Computed values

- wurtzite GaN, interstitial Ge (Ge_i) diffusion, path: the lowest for long-range travel within one plane, charge +2: DFT-r2SCAN (remark: a rival form or path lies close; not checked against measurements) migration barrier at a hydrostatic volumetric strain of -1.5% 0.774 eV, migration barrier at a hydrostatic volumetric strain of +1.5% 0.756 eV, migration energy at -2% biaxial strain in the (001) plane 1.239 eV, migration energy at +2% biaxial strain in the (001) plane 0.376 eV, lowest migration barrier over all orientations with uniaxial stress along [100] giving -1% strain 0.810 eV, lowest migration barrier over all orientations with uniaxial stress along [100] giving +1% strain 0.652 eV
- Rh (Fm-3m), V_Rh-mediated Mg_Rh diffusion, path: the lowest for long-range travel: DFT-PBEsol (remark: a rival form or path lies close; this method missed its lab check) migration barrier at a hydrostatic volumetric strain of -1.5% 2.124 eV, migration barrier at a hydrostatic volumetric strain of +1.5% 1.975 eV, activation energy for migration in the most favorable orientation, (111) biaxial strain of -2% 2.122 eV, activation energy for migration in the most favorable orientation, (111) biaxial strain of +2% 1.870 eV, lowest migration barrier over all orientations with uniaxial stress along [100] giving -1% strain 1.995 eV, lowest migration barrier over all orientations with uniaxial stress along [100] giving +1% strain 1.934 eV
- wurtzite AlN (P63mc), S migration by the interstitial mechanism, path: the lowest for long-range travel, charge 0: DFT-r2SCAN (remark: a rival form or path lies close; not checked against measurements) migration barrier at a hydrostatic volumetric strain of -1.5% 1.357 eV, migration barrier at a hydrostatic volumetric strain of +1.5% 1.329 eV, migration energy at +2% biaxial strain in the (001) plane 1.243 eV, lowest migration barrier over all orientations with uniaxial stress along [100] giving -1% strain 1.335 eV, lowest migration barrier over all orientations with uniaxial stress along [100] giving +1% strain 1.309 eV
- 4H-SiC (P63mc), V_Si-mediated S_Si diffusion, path: the lowest for long-range travel within one plane, charge -2: DFT-r2SCAN (remark: a rival form or path lies close; not checked against measurements) migration barrier at a hydrostatic volumetric strain of -1.5% 4.566 eV, migration barrier at a hydrostatic volumetric strain of +1.5% 4.518 eV, migration energy at -2% biaxial strain in the (001) plane 4.657 eV, migration energy at +2% biaxial strain in the (001) plane 4.420 eV, lowest migration barrier over all orientations with uniaxial stress along [100] giving -1% strain 4.524 eV, lowest migration barrier over all orientations with uniaxial stress along [100] giving +1% strain 4.505 eV
- ZB GaAs, interstitial Mg (Mg_i) diffusion, path: the lowest for long-range travel, charge +2: DFT-r2SCAN (remark: a rival form or path lies close; this method missed its lab check) migration barrier at a hydrostatic volumetric strain of -1.5% 0.874 eV, migration barrier at a hydrostatic volumetric strain of +1.5% 0.825 eV, activation energy for migration in the most favorable orientation, (001) biaxial strain of -2% 0.882 eV, activation energy for migration in the most favorable orientation, (001) biaxial strain of +2% 0.808 eV, lowest migration barrier over all orientations with uniaxial stress along [110] giving -1% strain 0.841 eV, lowest migration barrier over all orientations with uniaxial stress along [110] giving +1% strain 0.825 eV
- body-centered cubic Mo, V_Mo-mediated Sn_Mo diffusion, path: the lowest for long-range travel: DFT-PBEsol (remark: this method missed its lab check) migration barrier at a hydrostatic volumetric strain of -1.5% 1.690 eV, migration barrier at a hydrostatic volumetric strain of +1.5% 1.680 eV, activation energy for migration in the most favorable orientation, (110) biaxial strain of -2% 1.585 eV, activation energy for migration in the most favorable orientation, (110) biaxial strain of +2% 1.613 eV, lowest migration barrier over all orientations with uniaxial stress along [100] giving -1% strain 1.666 eV, lowest migration barrier over all orientations with uniaxial stress along [100] giving +1% strain 1.669 eV
- beta-Si3N4, V_N-mediated P_N diffusion, path: the lowest for long-range travel along one line, charge +1: DFT-r2SCAN (remark: a rival form or path lies close; not checked against measurements) migration barrier at a hydrostatic volumetric strain of -1.5% 4.916 eV, migration barrier at a hydrostatic volumetric strain of +1.5% 4.823 eV, migration energy at -2% biaxial strain in the (001) plane 4.934 eV, migration energy at +2% biaxial strain in the (001) plane 4.753 eV, lowest migration barrier over all orientations with uniaxial stress along [100] giving -1% strain 4.921 eV, lowest migration barrier over all orientations with uniaxial stress along [100] giving +1% strain 4.954 eV
- Si2N2O (Cmc21), interstitial Mn (Mn_i) diffusion, path: the lowest for long-range travel along one line, charge +2: DFT-r2SCAN (remark: the supercell may bias an open shell's anisotropy; not checked against measurements) migration barrier at a hydrostatic volumetric strain of -1.5% 0.808 eV, migration barrier at a hydrostatic volumetric strain of +1.5% 0.587 eV, migration energy at -2% biaxial strain in the (001) plane 0.934 eV, migration energy at +2% biaxial strain in the (001) plane 0.493 eV, hopping barrier at ε = -1% under uniaxial stress σ ∥ [100] 0.677 eV, hopping barrier at ε = +1% under uniaxial stress σ ∥ [100] 0.719 eV